{"compound": "Ca4Sn2S3O5", "space_group": "No. 6", "system": "-0.5% biaxial strain in the (001) plane", "method": "r2SCAN meta-GGA", "electron effective mass m* [m_e]": 0.35}
{"compound": "SrB2F8", "space_group": "No. 164", "method": "DFT-LDA", "remark": "doubtful: it includes the strain energy of another functional's geometry", "heat of formation [eV/atom]": -3.41, "observed": "SrB2F8 (phase not stated): formation enthalpy -921 kcal/mol (298 K)"}
{"compound": "C7H9NO2S", "space_group": "P1", "system": "+1.5% biaxial strain in the (100) plane", "method": "r2SCAN+D3(BJ)", "remark": "doubtful", "electron effective mass m* [m_e]": 2.43}
{"compound": "CoPtAl6", "space_group": "No. 160", "method": "SevenNet-0 (machine-learned potential)", "lowest zone-center optical phonon frequency (negative if imaginary) [cm-1]": 41.66}
{"compound": "Mg2SnSi2O8", "space_group": "No. 12", "system": "on the lattice of Mg2SnGe2O8", "method": "DFT (PBEsol)", "remark": "doubtful", "hole eff. mass (directional harmonic avg.) [m_e]": 2.652}
{"compound": "Ru2Co2Cu", "space_group": "No. 107", "method": "PBEsol+DMFT", "largest long-lived d-shell local moment in the paramagnetic state [μB]": 0.428, "highest instantaneous on-site magnetic moment of the d electrons [μB]": 1.566, "m*/m_band": 1.520}
{"compound": "MoH3F3", "space_group": "No. 160", "method": "HSE06+D3", "mean atomic volume [A^3/atom]": 8.3}
{"compound": "Nb2ZnAl3", "space_group": "No. 166", "method": "DFT (PBEsol)", "density of states within about 0.2 eV of the Fermi energy [states/eV per atom]": 0.288, "shear modulus (VRH average) [GPa]": 111.5, "Hill Young's modulus EH [GPa]": 269.1, "C11 [GPa]": 295.9, "C12 [GPa]": 77.77, "C13 [GPa]": 76.33}